Task: estimate the B2GP-PLYP-D3(BJ)//ωB97X-D3(BJ) result for the gas-phase dissociative ionization e⁻ + Rh(Me-amd)(CO)2 → Rh(Me-amd)(CO) + CO⁺ + 2 e⁻ (Me-amd: N,N'-dimethylacetamidinato) (remark: not checked against measurements).
Answer: thermochemical threshold energy at 0 K 16.41 eV

Task: estimate the B2GP-PLYP-D3(BJ)//ωB97X-D3(BJ) result for the gas-phase dissociative electron attachment e⁻ + HfCl(OMe)2 → Hf(OMe)2 + Cl⁻ (remark: not checked against measurements).
Answer: thermochemical threshold energy at 0 K 1.57 eV

Q: What does PBE0-D3(BJ)//ωB97X-D3(BJ) give for the gas-phase dissociative electron attachment e⁻ + Mo(C4H6)(CO)3 → Mo(CO)3⁻ + 1,3-C4H6 (ligand: butadiene) (remark: not checked against measurements)?
A: The thermochemical threshold energy at 0 K is 1.05 eV.

Q: What does ωB97M-V//ωB97X-D3(BJ) give for the reaction Pd(CO)₂(g) + e⁻ → Pd(CO)⁻(g) + CO(g) (remark: not checked against measurements)?
A: The thermochemical threshold energy at 0 K is 1.00 eV.

Task: estimate the CCSD(T)//ωB97X-D3(BJ) result for the gas-phase dissociative electron attachment e⁻ + Al(OMe)3 → Al(OMe)2⁻ + OCH3 (remark: not checked against measurements).
Answer: thermochemical threshold energy at 0 K 3.45 eV

Task: estimate the PBE0-D3(BJ)//ωB97X-D3(BJ) result for the gas-phase dissociative electron attachment e⁻ + Zr(OtBu)4 → Zr(OtBu)3 + OtBu⁻ (remark: not checked against measurements).
Answer: thermochemical threshold energy at 0 K 3.21 eV

Task: estimate the PBE0-D3(BJ)//ωB97X-D3(BJ) result for the gas-phase dissociative ionization e⁻ + MeC≡CMe → CH3CC + CH3⁺ + 2 e⁻ (parent molecule: 2-butyne).
Answer: thermochemical threshold energy at 0 K 15.43 eV

Q: What does PBE0-D3(BJ)//ωB97X-D3(BJ) give for the gas-phase dissociative electron attachment e⁻ + PhNMe2 → C7H8N (SMILES C[N]c1ccccc1) + CH3⁻ (parent molecule: N,N-dimethylaniline) (remark: not checked against measurements)?
A: The thermochemical threshold energy at 0 K is 2.97 eV.

Task: estimate the CCSD(T)//ωB97X-D3(BJ) result for the gas-phase dissociative electron attachment e⁻ + NbO(OH) → Nb(OH) + O⁻ (remark: not checked against measurements; some of this molecule's thresholds have a large triples correction).
Answer: thermochemical threshold energy at 0 K 6.24 eV

Task: estimate the ωB97M-V//ωB97X-D3(BJ) result for gas-phase dissociative attachment (e + GaCl₂(NH₂) → NH₂⁻ + GaCl₂) (remark: not checked against measurements).
Answer: thermochemical threshold energy at 0 K 3.00 eV

Q: What does CCSD(T)//ωB97X-D3(BJ) give for the gas-phase ion-pair formation e⁻ + ZnMe(iPr) → Zn(iPr)⁺ + CH3⁻ + e⁻ (remark: not checked against measurements)?
A: The thermochemical threshold energy at 0 K is 9.79 eV.

Task: estimate the r2SCAN-D4//ωB97X-D3(BJ) result for the gas-phase ion-pair formation e⁻ + InH(OiPr) → In(OiPr)⁺ + H⁻ + e⁻ (remark: not checked against measurements).
Answer: thermochemical threshold energy at 0 K 8.46 eV